| compound | system | method | remark | result |
|---|---|---|---|---|
| one In atom on free-standing monolayer 1H-MoS2 with one S vacancy in the upper face, at 6% biaxial tension | - | RPBE on r2SCAN+rVV10 geometries | not checked against measurements; assumes that the spin changes freely | permeation barrier through the sheet from the upper side, relative to the adsorption site where the atom lands 3.56 eV; ΔE‡ for upward passage through the sheet, relative to the landing site on the lower face 3.42 eV |
| polar orthorhombic (Pca21) Hf0.5Zr0.5O2 with C on 3.12% of the anion sites and compensating vacancies on 3.12% of the O sites | stress-free, one quasi-random Hf16Zr16C2O60 cell | DFT-r2SCAN | not checked against measurements | one third of the trace of the optical dielectric tensor 5.12 |
| a-In–Ga–Zn–O with cation ratio In:Ga:Zn = 1:4:1 | In atom (bonded to 6 O; 3.43 Å from the defect) at interstitial H (charge -1; as H on metal; nearest metals In at 1.9 Å, Ga at 1.9 Å, Zn at 2.6 Å, Ga at 2.8 Å and Zn at 3.1 Å) | LAK on r2SCAN geometries | such values missed their lab check, which had only other elements; a learned potential made the glass; usually not the lowest form at this charge; includes a lasting rearrangement of the glass | C_Q(¹¹⁵In) 90 MHz |
| vapor-phase conversion of ZrH2F2 and SiH4 into ZrH3F and SiH3F by exchange of ligands | - | ωB97X-D3(BJ) | - | length of the newly formed Zr–H bond in the first product 1.85 Å; Zr-H Mayer BO (bond formed, product 1) 0.96; Hirshfeld atomic charge of zirconium in product 1 0.79 e; Si-F distance (new bond, second product) 1.61 Å; second-product Mayer bond order for the newly created Si–F bond 1.06; q_Hirshfeld(Si) in product 2 0.43 e |
| encounter complex of Co(CO)3 and CH3OH en route to the oxidative-addition product CoH(CH3O)(CO)3 in the gas phase | in the doublet electronic state | PW6B95-D3(BJ)//ωB97X-D3(BJ) | not checked against measurements | enthalpy change from the free reactants at 298 K -29.9 kJ/mol |
| amorphous In-Zn oxide (In:Zn = 1:5) | Zn atom (bonded to 4 O; 3.77 Å from the defect) at interstitial H (charge -1; as H on metal; nearest metals Zn at 1.6 Å, Zn at 1.9 Å, Zn at 2.1 Å, Zn at 3.0 Å and Zn at 3.1 Å) | DFT-r2SCAN | such values missed their lab check; a learned potential made the glass; usually not the lowest form at this charge | ⁶⁷Zn NMR quadrupolar coupling parameter C_Q 23.8 MHz; EFG asymmetry parameter η 0.24 |
| formation of Mo(PF3)3* and NH3* from Mo(NH3)(PF3)3* on the Mo/N-terminated (001) facet of β-phase Mo2N | - | harmonic transition-state theory on optB88-vdW//rev-vdW-DF2 | the same calculation in rev-vdW-DF2 missed its lab check on barriers; the program warned about an electronic state | base-10 logarithm of the per-site reverse rate constant in s⁻¹ at 300 °C and unit coverages 8.8 |
| β-Si3N4(0001) covered with NH2 (6.0 nm⁻²) and NH (6.0 nm⁻²) | band of the Si-N stretch of NH2 bonded to Si (2 modes per cell) at the reacting site before the step N-H* + SiMe3Cl → N-SiMe3* + HCl, cell area 1.5 nm² | r2SCAN+rVV10 | such values missed their lab check in r2SCAN+rVV10 | minimum harmonic wavenumber among the band's modes 833 cm-1; maximum harmonic wavenumber among the band's modes 842 cm-1; harmonic wavenumber for polarization perpendicular to the surface 842 cm-1; harmonic vibrational frequency (E ∥ surface) 835 cm-1 |
| α-cristobalite SiO2(101) with 4.9 NH2 per nm² | etch step (*O)3Si(NH2) + HCl(g) → (*O)3SiCl + NH3(g) (HCl replacing NH2), 1.63 nm² cell | transition-state theory on RPBE//r2SCAN+rVV10 | r2SCAN+rVV10 missed its lab check on barriers; a higher saddle may lie on the way; a lower path may exist; a proton is already shared or passed in the adsorbed state; the saddle covers only a later part of the step; the surface is metastable, as it has a lower form | log10 of the rate constant in s⁻¹ for reaction from the adsorbed state at 25 °C -10.2; log10 of the rate constant in s⁻¹ for reaction from the adsorbed state at 250 °C -0.1 |
| hydroxylated α-Al2O3(0001) surface (15.3 bridging OH/nm²) | etch step *Al + *OH + HF(g) + H2O(g) → *Al-F + H2O(g) + H2O(g) (HF turning OH into H2O, with H2O as the proton's relay), 1.37 nm² surface cell | transition-state theory on ωB97M-V//r2SCAN+rVV10 | not checked against measurements; a lower path may exist; a surface atom is also pulled from its site; the products lie above the transition state | log10 of the rate constant (s⁻¹) from the adsorbed state at 25 °C -14.3; log10 of the rate constant (s⁻¹) from the adsorbed state at 250 °C -3.0; log10 of the rate constant (s⁻¹) from the adsorbed state at 600 °C 3.0 |
| NaCl-type ZnO with 25% Na and 25% Sc substitution on the cation sublattice | zero external stress, random alloy modelled by one Zn24Na12Sc12O48 SQS | DFT (LDA) | the same calculation in HSE06 missed its lab check | computed band gap (counting any defect levels) 2.44 eV |
| 4H-SiC | defect pair of a Cl-for-C substitution and F at an interstitial site (Cl_C–F_i), 4H polytype, charge +1, spin 1/2, on the hexagonal site of C, about C1 symmetry, nucleus: C with 4 Si at 1.84 to 1.91 Å, 1.84 Å from the atom with the most spin | DD-PBE0 on HSE06 geometries | - | carbon-13 contact hyperfine coupling 24.6 MHz; dipolar ¹³C hyperfine coupling constant T (A∥ = a_iso + 2T) 1.16 MHz; integrated spin magnetization in the atom's Voronoi volume 0.025 electrons |